First-principles data

Task: estimate the r2SCAN with a full core hole result for an O atom (neighbours Zn at 1.91 Å (which has 4 O), Zn at 1.93 Å (4 O), In at 2.15 Å (5 O); 3.14 Å from the defect) at an O vacancy (charge +2; the missing O was bonded to 1 In and 3 Zn; nearest metals Zn at 2.5 Å, In at 2.8 Å, Zn at 2.9 Å, Zn at 3.0 Å and Zn at 3.1 Å) in amorphous In-Zn oxide (In:Zn = 1:2) (1 eV broadening, energy scale calibrated to ZnO's measured peak) (remark: such values missed their lab check; a learned potential made the glass).
Answer: E_onset (O K-edge, σ = 0.25 Mb) 530.96 eV, O K-edge absorption centroid position in the 528–548 eV window 538.70 eV, photon energy of the 1st of 4 absorption maxima at the oxygen K edge 534.1 eV, O K-edge XAS peak position (peak 2 of 4) 537.7 eV, E_peak (O K-edge absorption, peak 3 of 4) 539.5 eV and X-ray absorption peak energy E_p (O K edge, 4th of 4 peaks) 544.7 eV

Q: What does HSE06 on r2SCAN geometries give for an O atom (bonded to 3 Ga; to 1 In and 3 Ga without the defect; 3.65 Å from the defect) at an O vacancy (charge +2; the missing O was bonded to 3 Ga; nearest metals Ga at 1.4 Å, Ga at 2.2 Å, Ga at 2.4 Å, Ga at 3.4 Å and Ga at 3.5 Å) in non-crystalline In-Ga oxide of metal composition In:Ga = 1:5 (remark: such values missed their lab check; a learned potential made the glass; the structure isn't a minimum in HSE06; includes a lasting rearrangement of the glass)?
A: The ¹⁷O QCC (C_Q) is 5.22 MHz.

Task: estimate the PBEsol result for the band of the Si-O stretch of O bonded to Hf and Si (mixed with the Hf-O stretch of O bonded to Hf and Si; motion of the slab's own bonds; one mode per cell) at the reacting site after the step O-HfCl3* + HCOOH → O-HfCl2(O2CH)* + HCl (earlier: HfCl4 binds at O-H and loses Cl as HCl) on SiO2(101) (α-cristobalite, 4.9 single silanols/nm²) (lateral cell size 1.6 nm²) (remark: such values missed their lab check in r2SCAN+rVV10; another conformer than in r2SCAN+rVV10; the product may have lower forms).
Answer: harmonic wavenumber 1010 cm^-1

Task: estimate the r2SCAN ΔSCF on r2SCAN+rVV10 geometries result for a C atom (in C2H6N; bonded to 3 H and N; one of 2 alike) of the adsorbed product of the step SiMe3(NMe2) → SiMe3* + NMe2* on bare Ru(0001) (coverage 0.99 per nm²) (remark: not checked against measurements; the product may have lower forms).
Answer: core-level C 1s binding-energy shift (relative to C bonded to 3 H and N in gaseous SiMe3(NMe2), after adding the adsorbate-free surface's work function) -0.84 eV and initial-state C 1s CLS (ref.: C bonded to 3 H and N in gas-phase DMATMS, work function Φ of the adsorbate-free surface added) 1.89 eV

Task: estimate the TASK result for an interfacial N dangling bond backed by two Ga and one Al, with F added, in SiO2 on the polar faces of Al0.25Ga0.75N (d = 1.1 Å into Al0.25Ga0.75N, interface 2: N-polar Al0.25Ga0.75N(000-1)/SiO2) (remark: one site in one model; a lower structure may be missing; the passivant doesn't stay bonded at the defect; the defect moves or rebonds away from this site; the same calculation in HSE06 missed its lab check).
Answer: (0/-1) charge transition level above the VBM of Al0.25Ga0.75N 1.28 eV and (-1/-2) charge transition level above the VBM of Al0.25Ga0.75N 1.98 eV

Q: What does harmonic transition-state theory on optB88-vdW//rev-vdW-DF2 give for the dissociation of adsorbed SiH4 into adsorbed SiH3 and H on F-covered, Si-terminated tetragonal WSi2(112) (16.9 F nm⁻²) (simulation cell of 1.24 nm² in the surface plane) (remark: the same calculation in rev-vdW-DF2 missed its lab check on clean surfaces' barriers; the layer has a lower arrangement that the search missed; the surface itself rearranges; the layer rearranges into a higher form than its reference, and a lower one may exist; may include a further rebuilding of the surface)?
A: The log10(reaction probability per collision from the gas) at 300 °C, site blocking by the layer ignored is -16.1.

Task: estimate the CCSD(T)//ωB97X-D3(BJ) result for the gas-phase dissociation ZnEt2(OH2) → ZnEt2 + H2O (remark: not checked against measurements).
Answer: BDE at 0 K 0.24 eV

Task: estimate the optB88-vdW//rev-vdW-DF2 result for the dissociation of adsorbed Ir(C2H4) into adsorbed Ir and adsorbed C2H4 on the Ir(111) surface at an initial nitrogen coverage of 5.8 atoms/nm² (simulation cell of 1.03 nm² in the surface plane) (remark: this method puts whole depositions too far uphill).
Answer: reaction energy at infinite separation of the adsorbed species 0.55 eV

Task: estimate the r²SCAN result for Zr substituting for Al at the Σ5 (310)[001] symmetric tilt grain boundary in θ-CuAl2 (substituting for Al 2.2 Å from the boundary plane, one solute atom per 0.91 nm²) (remark: not checked against measurements).
Answer: segregation energy from substitutional solution in the CuAl2 bulk (negative when the solute is bound) 0.08 eV

Task: estimate the r2SCAN on HSE06 geometries result for the H–Ga complex (H_i–Ga_Hf) in ordered Hf0.5Zr0.5O2 [Pc] (polar orthorhombic phase, Hf and Zr in alternate (001) planes, charge +1, spin 1/2, about C1 symmetry, nucleus: Ga with 5 O at 1.92 to 2.01 Å and 1 H at 2.15 Å, part of the defect, 2.5 Å from the atom with the most spin) (remark: a lower, rearranged state exists).
Answer: ⁶⁹Ga quadrupolar coupling constant C_Q 16.3 MHz and ∫(ρ↑ − ρ↓) dV over the atom's Voronoi cell -0.001 electrons

Q: What does HSE06 give for interstitial O near the interface of amorphous HfO2 on amorphous Al2O3 (0.1 Å into the amorphous Al2O3 from interface 2, bonded to 1 Al + 2 Hf + 1 O at charge 0, bonded to 1 Al + 2 Hf at charge -2) (remark: one site in one model; not converged with the cell's size; this method missed its lab check; includes rebonding)?
A: The ΔQ between the relaxed geometries of charge states 0 and -2 is 18.4 amu^½ Å.

Task: estimate the RPBE on r2SCAN geometries result for one impact of a neutral 25 eV Cl atom on reconstructed clean β-Si3N4(0001) (along the surface normal, targeted 0.1 Å off the highest Si atom, path 0.10 Å from Si (0.6 Å below the top) and 1.66 Å from N (at the top), 0 K slab) (remark: not checked against measurements; one trajectory, not a mean).
Answer: lasting ΔE: relaxed slab with Cl and whatever it lost, at rest, minus pristine slab and free Cl -0.70 eV

Q: What does HSE06 give for the Sc–N complex (Sc_Hf–N_O) in hafnium oxide [Pca2_1] (charge +3, spin 1/2, on the O site with 3 Hf at a mean 2.10 Å, about C1 symmetry, nucleus: O with 1 N at 1.34 Å, 1 Sc at 2.14 Å and 2 Hf at 2.36 to 2.81 Å, 1.34 Å from the atom with the most spin) (remark: the electron may be partly the host's own)?
A: The smallest-magnitude principal value of the ¹⁷O hyperfine tensor is 14.1 MHz, the oxygen-17 hyperfine interaction tensor eigenvalue with the middle absolute value is 16.4 MHz, the largest-magnitude principal value of the ¹⁷O hyperfine tensor is -90.9 MHz and the core spin-polarisation contribution to A_iso(¹⁷O) is 27.6 MHz.

Q: What does RPBE ΔSCF on r2SCAN+rVV10 geometries give for a C atom (in C5H5; bonded to H and 2 C, and to 2 Mo of the surface; one of 4 alike) of the adsorbed product of the step CoCp2 → Co(C5H5)* + C5H5* on clean Mo(110) (at a coverage of 0.89/nm²) (remark: its lab check passed, but had no case like this; the product may have lower forms)?
A: The C 1s BE (vs. E_F, one-point calibration to experiment) is 284.30 eV.

Q: What does DD-PBE0 on HSE06 geometries give for La-site Ni (Ni_La) in hexagonal lanthanum oxide (charge 0, spin 3/2, about C3v symmetry, nucleus: La with 7 O at 2.36 to 2.77 Å, 3.93 Å from the atom with the most spin, mean of 6 alike) (remark: hardly checked against measurements for such a metal; the isotropic part lacks core polarization)?
A: The A_iso(¹³⁹La) is 6.29 MHz and the anisotropic ¹³⁹La hyperfine coupling constant b (A∥ = a + 2b) is 1.37 MHz.

Q: What does HSE06 give for Si-site Be (Be_Si) in 3C-silicon carbide [F-43m] (3C polytype, charge 0, spin 1, about C2v symmetry, nucleus: Be with 2 C at 1.78 to 1.79 Å, part of the defect, 2.11 Å from the atom with the most spin)?
A: The PAW-sphere p spin population of the atom is 0.070 electrons.